Calculated properties

## hexagonal cadmium selenide, ε_[0001] = -3%, uniaxial
MACE-MPA-0 (machine-learned potential) results
remark: without LO-TO splitting
highest optical phonon frequency at Γ: 170 cm⁻¹

## lead scandium niobate (Pb<sub>2</sub>ScNbO<sub>6</sub>) [P4/mmm]
GGA-PBE results
volume per atom: 13.9 Å^3/atom

## WIrCoAl [P4mm]
r²SCAN results
computed electronic band gap: 0.00 eV

## Mg4Zn3O7 [R-3m], R-3m order with 14% unlike pairs
GGA-PBE results
E<sub>form</sub>: -2.11 eV atom⁻¹